Relaxed structures from a DFT study of one impact of a neutral 25 eV Ar atom on Si(111), with one CH3 on each top Si atom; incident along the normal, on a line that passes 1.03 Å from H 2.3 Å above the top and 1.30 Å from H 2.3 Å above the top

They can include metastable forms, forms that only their symmetry keeps from distorting, and reference structures, such as a clean host or a free molecule. Many lattices were held, and may come from another functional. Learned potentials proposed many of the starting structures, and made any amorphous part.

A slab (9 C, 36 H and 72 Si atoms), relaxed in r2SCAN with the first 27 atoms held:
117
Lattice="5.7655 9.9861 0 -11.531 0 0 0 0 28" pbc="T T F"
H -9.612 1.111 2
H -5.769 1.111 2
H -1.925 1.111 2
H -7.69 4.44 2
H -3.847 4.44 2
H -0.003 4.44 2
H -5.769 7.769 2
H -1.925 7.769 2
H 1.919 7.769 2
Si -9.609 1.11 3.495
Si -5.766 1.11 3.495
Si -1.922 1.11 3.495
Si -7.687 4.438 3.495
Si -3.844 4.438 3.495
Si 0 4.438 3.495
Si -5.766 7.767 3.495
Si -1.922 7.767 3.495
Si 1.922 7.767 3.495
Si -7.687 0 4.28
Si -3.844 0 4.28
Si 0 0 4.28
Si -5.766 3.329 4.28
Si -1.922 3.329 4.28
Si 1.922 3.329 4.28
Si -3.844 6.657 4.28
Si 0 6.657 4.28
Si 3.844 6.657 4.28
Si -7.689 0.003 6.629
Si -3.846 0.003 6.629
Si -0.002 0.002 6.628
Si -5.767 3.331 6.629
Si -1.924 3.331 6.629
Si 1.92 3.331 6.629
Si -3.846 6.66 6.629
Si -0.002 6.66 6.629
Si 3.842 6.66 6.629
Si -7.689 2.219 7.412
Si -3.845 2.219 7.412
Si -0.002 2.219 7.412
Si -5.767 5.548 7.412
Si -1.924 5.548 7.413
Si 1.92 5.548 7.413
Si -3.845 8.876 7.412
Si -0.002 8.877 7.413
Si 3.842 8.876 7.412
Si -7.691 2.222 9.763
Si -3.847 2.223 9.763
Si -0.004 2.222 9.763
Si -5.769 5.551 9.763
Si -1.926 5.551 9.763
Si 1.918 5.551 9.763
Si -3.847 8.88 9.764
Si -0.003 8.88 9.763
Si 3.84 8.88 9.763
Si -9.612 1.11 10.548
Si -5.769 1.11 10.548
Si -1.925 1.11 10.548
Si -7.691 4.439 10.547
Si -3.847 4.439 10.547
Si -0.003 4.439 10.548
Si -5.769 7.768 10.548
Si -1.925 7.768 10.548
Si 1.919 7.768 10.548
Si -9.615 1.112 12.898
Si -5.771 1.112 12.898
Si -1.927 1.113 12.898
Si -7.693 4.442 12.898
Si -3.849 4.442 12.898
Si -0.005 4.441 12.898
Si -5.771 7.771 12.898
Si -1.927 7.77 12.898
Si 1.917 7.77 12.898
Si -7.691 0 13.688
Si -3.849 0.001 13.687
Si -0.005 0.001 13.688
Si -5.77 3.33 13.687
Si -1.927 3.33 13.688
Si 1.917 3.33 13.687
Si -3.848 6.658 13.687
Si -0.005 6.658 13.688
Si 3.839 6.658 13.687
C -7.692 0.004 15.592
C -3.849 0.005 15.592
C -0.005 0.004 15.592
C -5.77 3.334 15.592
C -1.928 3.334 15.592
C 1.917 3.334 15.592
C -3.85 6.662 15.592
C -0.006 6.662 15.592
C 3.839 6.662 15.592
H -7.284 0.943 15.984
H -3.441 0.944 15.984
H 0.402 0.943 15.984
H -9.007 2.513 15.988
H -5.163 2.513 15.988
H -1.321 2.513 15.989
H -6.787 3.22 15.985
H -2.944 3.22 15.984
H 0.901 3.22 15.985
H -5.363 4.273 15.983
H -1.52 4.273 15.984
H 2.324 4.273 15.983
H -7.085 5.841 15.988
H -3.243 5.841 15.988
H 0.601 5.841 15.989
H -4.866 6.548 15.984
H -1.022 6.548 15.985
H 2.822 6.548 15.985
H -3.442 7.6 15.984
H 0.402 7.601 15.984
H 4.246 7.601 15.984
H -5.164 9.169 15.988
H -1.32 9.169 15.988
H 2.524 9.17 15.988
H -2.943 9.876 15.985
H 0.9 9.877 15.985
H 4.744 9.876 15.985

A slab after an impact (1 Ar, 9 C, 36 H and 72 Si atoms), relaxed in r2SCAN with the first 27 atoms held:
118
Lattice="5.7655 9.9861 0 -11.531 0 0 0 0 28" pbc="T T F"
H -9.612 1.111 2
H -5.769 1.111 2
H -1.925 1.111 2
H -7.69 4.44 2
H -3.847 4.44 2
H -0.003 4.44 2
H -5.769 7.769 2
H -1.925 7.769 2
H 1.919 7.769 2
Si -9.609 1.11 3.495
Si -5.766 1.11 3.495
Si -1.922 1.11 3.495
Si -7.687 4.438 3.495
Si -3.844 4.438 3.495
Si 0 4.438 3.495
Si -5.766 7.767 3.495
Si -1.922 7.767 3.495
Si 1.922 7.767 3.495
Si -7.687 0 4.28
Si -3.844 0 4.28
Si 0 0 4.28
Si -5.766 3.329 4.28
Si -1.922 3.329 4.28
Si 1.922 3.329 4.28
Si -3.844 6.657 4.28
Si 0 6.657 4.28
Si 3.844 6.657 4.28
Si -9.61 3.326 6.635
Si -5.765 3.311 6.624
Si -1.918 3.322 6.635
Si -3.826 6.662 6.624
Si -0.001 6.659 6.634
Si 3.826 6.665 6.624
Si -5.763 9.983 6.635
Si -1.918 9.981 6.633
Si 1.916 9.982 6.633
Si -5.766 5.545 7.327
Si -7.691 2.208 7.423
Si -3.839 2.208 7.424
Si 0.004 2.211 7.43
Si -1.914 5.537 7.425
Si 1.915 5.541 7.426
Si -3.84 8.875 7.425
Si 0 8.871 7.443
Si 3.841 8.879 7.423
Si -5.764 5.526 9.641
Si -7.708 2.189 9.778
Si -3.826 2.187 9.781
Si 0.003 2.206 9.79
Si -1.897 5.529 9.781
Si 1.9 5.536 9.783
Si -3.835 8.876 9.783
Si 0.002 8.867 9.81
Si 3.841 8.885 9.78
Si -9.615 1.089 10.588
Si -5.768 1.109 10.583
Si -1.911 1.097 10.592
Si -7.758 4.383 10.566
Si -3.772 4.381 10.567
Si 0.003 4.413 10.596
Si -1.925 7.743 10.587
Si -5.765 7.813 10.566
Si 1.935 7.752 10.589
Ar -5.763 5.519 12.173
Si -9.611 1.085 12.948
Si -5.77 1.078 12.942
Si -1.91 7.748 12.948
Si -1.915 1.089 12.954
Si 0 4.416 12.958
Si 1.918 7.754 12.951
Si -7.819 4.339 13.074
Si -3.713 4.332 13.076
Si -5.765 7.884 13.066
Si 0.01 6.639 13.736
Si -1.917 9.956 13.728
Si 1.918 9.97 13.725
Si 0.004 0.063 13.819
Si 1.834 3.244 13.824
Si -1.835 3.252 13.832
Si -5.775 3.226 13.875
Si -3.769 6.661 13.859
Si 3.776 6.666 13.861
C -3.874 0.108 15.622
C 0.077 6.65 15.639
C -1.9 9.943 15.633
C 1.796 3.177 15.727
C -1.829 3.256 15.739
C -5.745 9.98 15.722
C -5.844 3.248 15.778
C -3.68 6.668 15.76
C 3.72 6.692 15.764
H -3.631 1.135 15.92
H -7.215 0.872 16.032
H 0.695 5.825 16.007
H 0.514 7.585 16.01
H -1.323 9.091 16.011
H -5.096 9.159 16.05
H -2.916 9.865 16.036
H 0.903 9.852 16.03
H -9.087 2.374 16.094
H -6.86 3.026 16.125
H 0.787 3 16.108
H -2.858 3.295 16.118
H -1.302 4.136 16.125
H -5.592 4.254 16.136
H -2.979 5.906 16.12
H -0.919 6.548 16.08
H 2.628 9.438 16.099
H 4.78 9.771 16.107
H 0.384 0.914 16.186
H -1.353 2.363 16.157
H 2.153 4.114 16.163
H 3.157 5.837 16.152
H -4.662 6.431 16.189
H -6.799 6.634 16.178
H -3.363 7.638 16.16
H 3.25 7.598 16.156
H -5.161 2.538 16.256
